Computed values

| Crystal | Case | Method | Remark | lg(r_net / s⁻¹) per site, competing pathways excluded, T = 150 °C | lg(r_net / s⁻¹) per site, competing pathways excluded, T = 250 °C | lg(r_net / s⁻¹) per site, competing pathways excluded, T = 350 °C |
|---|---|---|---|---|---|---|
| bare amorphous HfO2 | reaction [C6H6N]* + Ru(tmm)(CO)3 → [C6H6N]Ru(tmm)(CO)2* + CO (Ru(tmm)(CO)3 = tricarbonyl(trimethylenemethane)ruthenium) at a full inhibitor layer of aniline (bound by aniline → C6H6N* + H*; 1.7 per nm²), less one molecule per cell,, 1.19 nm² cell, gas at 10 Pa | transition-state theory on HSE06-D3(BJ)//r2SCAN+rVV10 | not checked against measurements; an unconfirmed saddle; one patch of a glass that a learned potential made; the reference layer relaxed to a lower form; with estimated vibrations | -7.9 | -6.4 | -5.5 |